Computed values

Calculations on CH3* on Al/Ni-terminated NiAl(110) precovered with 7.5 Cl*/nm² (cell cross-section 0.94 nm^2) with rev-vdW-DF2 yield a closest C(ads)–Ni(surf) contact of 2.08 Å and a carbon–hydrogen bond length in the adsorbate of 1.10 Å.
With rev-vdW-DF2, we obtain for CH3N(CH2)CHCHN(CH2)CH3 on δ-Ni2Si(100), Ni-terminated, in the b < a < c axis setting a closest C(ads)–Ni(surf) contact of 2.01 Å, a largest C-N bond length inside the adsorbate of 1.45 Å and an internal C-C bond length of the adsorbate of 1.42 Å.